Relaxed structures from a DFT study of Ga on As's site next to Zn on Ga's site in GaAs (F-43m)

They can include metastable forms, forms that only their symmetry keeps from distorting, and reference structures, such as a clean host or a free molecule. Many lattices were held, and may come from another functional. Learned potentials proposed many of the starting structures, and made any amorphous part.

A supercell with the defect (107 As, 108 Ga and 1 Zn atoms, net moment 1 μB), relaxed in HSE06:
216
Lattice="0 0 -17.0037 17.0042 0 0 0 -17.0043 0" pbc="T T T"
Ga 2.847 -14.153 -17.001
Ga 5.674 -11.329 -17.002
Ga 2.837 -8.502 -16.997
Ga 8.506 -8.506 -17.002
Ga 0.014 -5.661 -16.994
Ga 5.677 -5.678 -16.994
Ga 11.328 -5.674 -17.002
Ga 8.501 -2.836 -16.998
Ga 14.152 -2.846 -16.999
Ga 5.657 -0.014 -16.996
Ga 2.826 -2.837 -16.893
Zn 16.773 -16.773 -16.784
As 1.485 -15.601 -15.592
As 7.081 -15.59 -15.589
As 12.777 -15.599 -15.599
As 9.926 -12.76 -15.589
As 15.598 -12.776 -15.599
As 4.264 -12.742 -15.585
As 1.417 -9.921 -15.586
As 7.095 -9.922 -15.583
As 12.759 -9.927 -15.588
As 4.259 -7.095 -15.576
As 9.921 -7.094 -15.583
As 15.588 -7.083 -15.588
As 7.094 -4.259 -15.577
As 12.741 -4.264 -15.584
As 15.602 -1.485 -15.592
As 9.92 -1.418 -15.587
As 1.428 -4.299 -15.525
As 4.292 -1.431 -15.531
Ga 0.035 -14.188 -14.185
Ga 5.671 -14.171 -14.168
Ga 11.352 -14.182 -14.182
Ga 14.181 -11.353 -14.182
Ga 2.839 -11.334 -14.168
Ga 8.51 -11.343 -14.17
Ga 0.002 -8.503 -14.17
Ga 5.676 -8.509 -14.165
Ga 11.342 -8.511 -14.17
Ga 8.508 -5.675 -14.165
Ga 14.17 -5.672 -14.167
Ga 11.333 -2.839 -14.168
Ga 8.502 -0.002 -14.171
Ga 14.188 -0.035 -14.185
Ga 2.845 -5.703 -14.132
Ga 0.004 -2.861 -14.146
Ga 5.7 -2.844 -14.135
Ga 2.86 -0.005 -14.147
As 9.925 -15.587 -12.762
As 15.599 -15.599 -12.774
As 1.423 -12.753 -12.753
As 7.09 -12.754 -12.753
As 12.757 -12.758 -12.762
As 9.922 -9.922 -12.753
As 15.586 -9.925 -12.761
As 12.753 -7.09 -12.753
As 12.752 -1.423 -12.753
As 4.266 -15.583 -12.736
As 4.255 -9.921 -12.748
As 1.416 -7.107 -12.731
As 7.088 -7.088 -12.748
As 4.26 -4.26 -12.739
As 9.92 -4.255 -12.748
As 15.582 -4.266 -12.735
As 1.421 -1.421 -12.749
As 7.105 -1.417 -12.732
Ga 14.178 -14.179 -11.355
Ga 2.84 -14.168 -11.332
Ga 8.509 -14.172 -11.341
Ga 0 -11.336 -11.341
Ga 5.673 -11.338 -11.335
Ga 11.341 -11.341 -11.341
Ga 2.838 -8.511 -11.324
Ga 8.505 -8.505 -11.334
Ga 14.171 -8.51 -11.341
Ga 0 -5.678 -11.326
Ga 5.673 -5.673 -11.325
Ga 11.338 -5.673 -11.335
Ga 2.838 -2.838 -11.333
Ga 8.51 -2.838 -11.325
Ga 14.167 -2.84 -11.331
Ga 0.003 -0.003 -11.34
Ga 5.678 0 -11.327
Ga 11.336 -0.001 -11.342
As 1.416 -15.586 -9.922
As 7.092 -15.584 -9.918
As 12.753 -15.584 -9.932
As 9.92 -12.752 -9.922
As 15.584 -12.754 -9.932
As 4.254 -12.748 -9.915
As 1.415 -9.919 -9.917
As 7.085 -9.918 -9.917
As 12.752 -9.92 -9.922
As 4.252 -7.087 -9.911
As 9.918 -7.085 -9.916
As 15.583 -7.092 -9.917
As 1.417 -4.253 -9.917
As 7.087 -4.252 -9.911
As 12.748 -4.253 -9.915
As 4.253 -1.417 -9.917
As 9.919 -1.415 -9.917
As 15.585 -1.416 -9.922
Ga 2.834 -17.002 -8.507
Ga 8.501 -17.002 -8.501
Ga 14.164 -17.002 -8.514
Ga 5.674 -14.167 -8.505
Ga 11.337 -14.17 -8.509
Ga 17.002 -14.164 -8.514
Ga 2.837 -11.324 -8.506
Ga 8.503 -11.336 -8.503
Ga 14.169 -11.338 -8.509
Ga 5.67 -8.501 -8.496
Ga 11.335 -8.503 -8.503
Ga 17.002 -8.501 -8.5
Ga 2.835 -5.666 -8.498
Ga 8.501 -5.67 -8.496
Ga 14.167 -5.674 -8.504
Ga -0.001 -2.833 -8.506
Ga 5.666 -2.834 -8.498
Ga 11.324 -2.837 -8.505
As 4.252 -15.584 -7.09
As 9.915 -15.582 -7.091
As 15.575 -15.575 -7.103
As 1.409 -12.731 -7.106
As 7.084 -12.749 -7.084
As 12.749 -12.749 -7.092
As 4.25 -9.912 -7.079
As 9.916 -9.916 -7.085
As 15.582 -9.914 -7.091
As 1.417 -7.081 -7.081
As 7.082 -7.082 -7.079
As 12.749 -7.083 -7.084
As 15.584 -4.251 -7.09
As 4.248 -4.247 -7.078
As 9.912 -4.249 -7.078
As 1.414 -1.414 -7.089
As 7.081 -1.417 -7.081
As 12.732 -1.409 -7.104
Ga 5.665 -16.997 -5.667
Ga 11.323 -17.002 -5.675
Ga 16.993 -16.991 -5.695
Ga 8.5 -14.167 -5.671
Ga 14.164 -14.164 -5.674
Ga 2.84 -14.134 -5.707
Ga 5.669 -11.33 -5.666
Ga 11.334 -11.334 -5.671
Ga 17.001 -11.323 -5.676
Ga 2.834 -8.494 -5.659
Ga 8.5 -8.5 -5.666
Ga 14.166 -8.5 -5.671
Ga 5.664 -5.664 -5.66
Ga 11.33 -5.668 -5.666
Ga 16.997 -5.665 -5.667
Ga 2.829 -2.826 -5.666
Ga 8.493 -2.834 -5.659
Ga 14.137 -2.839 -5.704
As 12.732 -15.577 -4.268
As 1.39 -15.522 -4.314
As 4.25 -12.749 -4.253
As 9.914 -12.748 -4.253
As 15.576 -12.731 -4.268
As 1.416 -9.915 -4.251
As 12.747 -9.913 -4.253
As 12.749 -4.249 -4.252
As 9.915 -1.416 -4.25
As 15.529 -1.39 -4.309
As 7.086 -15.587 -4.25
As 7.081 -9.912 -4.248
As 4.244 -7.07 -4.24
As 9.912 -7.08 -4.248
As 15.588 -7.086 -4.25
As 1.41 -4.233 -4.234
As 7.069 -4.243 -4.239
As 4.231 -1.406 -4.234
Ga 14.141 -16.99 -2.85
Ga 2.793 -16.898 -2.902
Ga 16.99 -14.14 -2.852
Ga 16.898 -2.807 -2.903
Ga 5.672 -14.165 -2.84
Ga 11.328 -14.165 -2.837
Ga 2.833 -11.333 -2.832
Ga 8.5 -11.331 -2.837
Ga 14.164 -11.328 -2.838
Ga 0.002 -8.501 -2.829
Ga 5.665 -8.494 -2.829
Ga 11.331 -8.5 -2.837
Ga 2.837 -5.651 -2.807
Ga 8.494 -5.664 -2.829
Ga 14.165 -5.673 -2.84
Ga 5.648 -2.835 -2.808
Ga 11.332 -2.833 -2.832
Ga 8.5 -0.002 -2.829
As 15.587 -15.586 -1.482
Ga 1.607 -1.6 -1.538
As 4.249 -15.582 -1.415
As 9.919 -15.588 -1.417
As 1.417 -12.752 -1.42
As 7.087 -12.75 -1.415
As 12.748 -12.748 -1.425
As 4.251 -9.917 -1.416
As 9.92 -9.92 -1.416
As 15.587 -9.92 -1.417
As 1.418 -7.083 -1.412
As 7.09 -7.09 -1.411
As 12.75 -7.087 -1.414
As 9.916 -4.251 -1.416
As 15.581 -4.251 -1.411
As 4.247 -4.248 -1.37
As 7.082 -1.418 -1.412
As 12.752 -1.417 -1.42
Ga 8.502 -14.174 0.001
Ga 14.178 -14.178 -0.038
Ga 0.001 -11.34 0
Ga 11.337 -11.338 -0.002
Ga 14.172 -8.503 0.001
Ga 11.339 -0.001 0
